First-principles data

We ran PBEsol+D3(BJ) on chalcopyrite magnesium silicon arsenide [I-42d, tetragonal] (remark: doubtful: it includes the strain energy of another functional's geometry) and found that its formation enthalpy is -0.24 eV atom⁻¹. When Pt2In3 [P-3m1, trigonal] is calculated with LDA (VWN), the average DOS within approximately ±0.4 eV of the Fermi level is 0.264 states/eV per atom.